Simulation summary

HSE06 on r2SCAN+rVV10 geometries predicts that (La, Ga) co-substituted perovskite CaTiO₃ (1 La on Ca sites and 1 Ga on Ti sites per 8 formula units) (quasi-random site occupation (one cell), zero-stress geometry) (remark: not checked against measurements) has an excess energy over a mechanical mixture of 0.875 perovskite CaTiO₃ and 0.125 perovskite LaGaO₃ of 6.5 meV per formula unit.